VH4O2ICl [Cm] was studied in MS-B86bl (remark: not the ground state; doubtful: it relaxed to a cell whose proportions differ from the given one's by over 8%), where its net magnetic moment μ equals 0.3 μB per atom.
Within hybrid DFT (HSE06), the (11-20) surface of LiInSe2 [R-3m] (11.7 Å film) is found to have a computed smallest direct gap of 2.168 eV. In the lab, bulk LiInSe2 (Pna21) shows a band gap of 2.86 eV.
Within rMS-RPBEl, Cs2Rb2Na8As3P [Fmm2] (remark: doubtful: it includes the strain energy of another functional's geometry) is found to have a ΔH_mix relative to CsRbNa4As2 (Pmm2) and CsRbNa4P2 (Pmm2) of 0.101 meV per atom.
Within DFT (PBEsol), cobalt on the palladium site (Co_Pd) in V2Pd [Fd-3m] (site fraction 1/8) (remark: doubtful) is found to have a M_tot per cell of 1.538 Bohr magnetons.
Within DFT (r2SCAN), Sc3In2Al3N8 [P2/m] is found to have a lattice parameter a of 5.348 Å, a lattice parameter b of 6.241 Å and a cell parameter along the c axis of 5.369 Å.
Within r²SCAN+D3(BJ), ZrVN2 [P3m1] is found to have an electronic density of states near the Fermi level (within about 0.4 eV) of 0.573 states/eV per atom.
Within PET-MAD-S 1.6 (machine-learned potential), Zr8Cu [I4/mmm] (remark: doubtful: it relaxed to a cell whose proportions differ from the given one's by over 8%) is found to have a volume per atom of 22 Å³/atom.
Iron on the molybdenum site (Fe_Mo) (next to 4 S and 2 Se) in Mo3VS4Se4 [Imm2] (site fraction 1/6) was studied in DFT (r2SCAN) (remark: doubtful: it includes the strain energy of another functional's geometry), where its energy of substitution equals 1.8 eV.